Computed values

[transition-state theory on optB88-vdW//r²SCAN+rVV10] amorphous Al2O3 with 7.2 OH per nm², carrying the product of O-H* + WF6 → O-WF5* + HF, reaction WF5* + H2 → WHF4* + HF, 1.11 nm² slab cell, gas phase at 10 Pa (remark: not checked against measurements; one patch of a glass that a learned potential made; the precursor's own reaction is doubtful; the slab has a lower form): log10 of the net rate per site in s⁻¹, ignoring competing reactions (150 °C) = -17.9, log10 of the net rate per site in s⁻¹, ignoring competing reactions (250 °C) = -14.1, log10 of the net rate per site in s⁻¹, ignoring competing reactions (350 °C) = -11.5, log10 of the net rate per site in s⁻¹, ignoring competing reactions (450 °C) = -9.6